Computed values

orthorhombic HfTi2PtAu2Al3 (space group Amm2, no. 38) by LAK (remark: doubtful: it includes the strain energy of another functional's geometry) → formation energy -0.69 eV atom⁻¹
monoclinic MgSn5Te6 (space group C2/m, no. 12) by vdW-DF3-opt1 (remark: doubtful: it includes the strain energy of another functional's geometry) → formation energy -0.39 eV atom⁻¹
hexagonal CaCuSb (space group P63/mmc, no. 194) by r²SCAN → formation energy -0.79 eV atom⁻¹
monoclinic PoHgSe2 (space group C2/m, no. 12), ultrathin sheet, 1 layer thick by revTPSS (remark: doubtful: it includes the strain energy of another functional's geometry) → formation energy -0.06 eV atom⁻¹
trigonal Nb2Mo6C3N5 (space group P3m1, no. 156) by HSE06 (remark: doubtful: it includes the strain energy of another functional's geometry) → formation energy -0.44 eV atom⁻¹
tetragonal PdCu19 (space group P4/mmm, no. 123) by r²SCAN → formation energy -0.02 eV atom⁻¹
trigonal Ni7PtSn8 (space group P-3m1, no. 164) by r²SCAN → formation energy -0.26 eV atom⁻¹
monoclinic IrNiAg5 (space group Cm, no. 8) by PBEsol → formation energy 0.28 eV atom⁻¹
rhombohedral MgCu9Sn2 (space group R-3m, no. 166) by PBEsol → formation energy -0.02 eV atom⁻¹
MoSi2-type Ti2Pd (space group I4/mmm, no. 139) by mBEEF (remark: doubtful: it includes the strain energy of another functional's geometry) → formation energy -0.52 eV atom⁻¹
orthorhombic LaPd2Rh2Hg (space group Imm2, no. 44) by BEEF-vdW → formation energy -0.42 eV atom⁻¹
MgRuAs (space group P-62m) by PBEsol → formation energy -0.38 eV atom⁻¹
monoclinic ZrSe2I2 (space group C2/m, no. 12), ultrathin sheet, 1 layer thick by LDA (remark: doubtful: it includes the strain energy of another functional's geometry) → formation energy -1.11 eV atom⁻¹
triclinic RbLiSnBr5Cl (space group P1, no. 1) by SevenNet-l3i5+D3(BJ) (machine-learned potential) → formation energy -1.37 eV atom⁻¹
tetragonal Hf3Co2Cu (space group P4/mmm, no. 123) by HSE06 (remark: doubtful: it includes the strain energy of another functional's geometry) → formation energy -0.05 eV atom⁻¹
rhombohedral Mg4Au2In (space group R-3m, no. 166) by r²SCAN → formation energy -0.41 eV atom⁻¹